{"compound": "CsRb2RuCl6", "space_group": "R-3m", "method": "r²SCAN+rVV10", "μ_0M_s [T]": 0.033}
{"compound": "Ag5Br2F3", "space_group": "C2/m", "method": "r²SCAN shifted to the HSE06 gap", "n_∞": 2.12, "high-frequency dielectric constant": 4.47, "real refractive index (589 nm)": 2.23, "static electronic birefringence": 0.084, "optical anisotropy Δn (589 nm)": 0.123, "E_onset (direct absorption, α = 1/μm) [eV]": 2.08}
{"compound": "Zr2FeSi2", "space_group": "Immm", "method": "r2SCAN", "electric field gradient V_zz at Si [×10²¹ V/m²]": 3.51, "quadrupole asymmetry parameter for silicon": 0.26}
{"compound": "VFeZn2", "space_group": "I4/mmm", "method": "r2SCAN", "modulus of rigidity [GPa]": 59.5, "Young modulus [GPa]": 152, "Poisson's ratio (μ)": 0.28, "volumetric mass density [g/cc]": 7.49, "B [GPa]": 114, "universal anisotropy index A^U": 4.1}
{"compound": "C6H11N3O6", "space_group": "P-1", "method": "r²SCAN+rVV10", "average QTAIM charge of C [e]": 0.72, "average QTAIM charge of H [e]": 0.27, "average QTAIM charge of O [e]": -0.91, "average QTAIM charge of N [e]": -0.58}
{"compound": "CrSnO2", "space_group": "R-3m", "method": "r²SCAN+U", "current spin polarization [%]": -1}
{"compound": "FeInNpO6", "space_group": "P42nm", "method": "HSE06", "calculated min. direct gap [eV]": 2.88}
{"compound": "K2NbCl6", "space_group": "P4/mnc", "method": "HSE06", "largest magnitude of the magnetisation integrated over one Nb-centred atomic sphere [μB]": 0.64}
{"compound": "KOsH2Br8", "space_group": "P-1", "method": "r²SCAN+rVV10", "K 3p orbital occupancy per atom": 6.0, "normalized first moment of the occupied K 3p projected density of states about the VBM [eV]": -12.53, "Os 5d orbital occupancy per atom": 6.0, "normalized first moment of the occupied Os 5d projected density of states about the VBM [eV]": -3.53, "H 1s orbital occupancy per atom": 0.6, "normalized first moment of the occupied H 1s projected density of states about the VBM [eV]": -5.27}
{"compound": "V2MnRh9", "space_group": "P4/mmm", "method": "r2SCAN", "volume dependence of the magnetic moment, ∂ln m/∂ln V": 0.71, "B [GPa]": 252}
{"compound": "Ba2CdS3", "space_group": "Pnma", "method": "r²SCAN+rVV10", "bulk modulus K [GPa]": 47}
{"compound": "CuCo4AlSe8", "space_group": "F-43m", "method": "r2SCAN", "stiffness matrix element C11 [GPa]": 151, "stiffness matrix element C12 [GPa]": 70.9, "stiffness matrix element C44 [GPa]": 58.7}
{"compound": "KLiGeO3", "space_group": "Cmcm", "method": "r²SCAN shifted to the HSE06 gap", "refractive index n_a at 589 nm": 1.71, "index of refraction along b at a wavelength of 589 nm": 1.71, "n_c(589 nm)": 1.76}
{"compound": "Ca2MgBi2", "space_group": "P21/c", "method": "r²SCAN+rVV10", "average volume of calcium atoms by Bader partitioning [Å3]": 16.3, "average volume of magnesium atoms by Bader partitioning [Å3]": 7.9, "average volume of bismuth atoms by Bader partitioning [Å3]": 57.8}
{"compound": "BaCaPBr", "space_group": "R3m", "method": "r²SCAN+rVV10", "valence-band hole effective mass within the ab plane [mₑ]": 3.2, "hole effective mass along [001] [mₑ]": 5.6}
{"compound": "CaPd6Au6", "space_group": "Immm", "method": "r2SCAN", "ε′(633 nm)": -5.4, "ε_2 at 633 nm": 15}
{"compound": "YRh2Zn", "space_group": "P4/mmm", "method": "r2SCAN", "reflectivity at 450 nm [%]": 52, "reflectivity at 550 nm [%]": 50, "reflectivity at 633 nm [%]": 51, "reflectivity at 650 nm [%]": 54}
{"compound": "Pd8GaAs2", "space_group": "Immm", "method": "r2SCAN", "calculated band gap [eV]": 0.00}
{"compound": "La3ZnGa3Ge2", "space_group": "P-62m", "method": "r2SCAN", "reflectivity at 450 nm [%]": 59, "reflectivity at 550 nm [%]": 63, "reflectivity at 633 nm [%]": 57, "reflectivity at 650 nm [%]": 56}
{"compound": "Fr2GeSe4", "space_group": "C2/m", "method": "r²SCAN+rVV10", "shortest Ge–Se bond length [Å]": 2.29, "shortest Se–Se bond length [Å]": 2.37, "shortest Fr–Se bond length [Å]": 3.70}
{"compound": "Sr3Ag2Ga4", "space_group": "C2/m", "method": "r2SCAN", "calculated band gap [eV]": 0.00}
{"compound": "Hf4C2SbP", "space_group": "P-6m2", "system": "121Sb Mössbauer spectrum", "method": "r2SCAN", "isomer shift (IS) at the Sb site relative to InSb [mm/s]": 0.51, "Sb quadrupole coupling constant [mm/s]": 8.61, "electric field gradient V_zz at Sb [×10²¹ V/m²]": -19.6, "quadrupole asymmetry parameter for antimony": 0.00}
{"compound": "Y2AuZn7", "space_group": "P-4m2", "method": "r2SCAN", "average QTAIM charge of Y [e]": 1.73, "average QTAIM charge of Au [e]": -1.12, "average QTAIM charge of Zn [e]": -0.33}
{"compound": "Ca3Rh2Zn3", "space_group": "Cmcm", "method": "r2SCAN", "unscreened Drude plasma energy [eV]": 3.26, "lowest unscreened intraband plasma energy over electric-field directions [eV]": 2.49, "lowest bulk plasmon energy [eV]": 11.04, "plasmonic quality factor −ε_1/ε_2 at 633 nm": 0.45, "solar absorptance of an opaque sample [%]": 39, "luminous transmittance T_lum for a 10 nm thin film [%]": 32}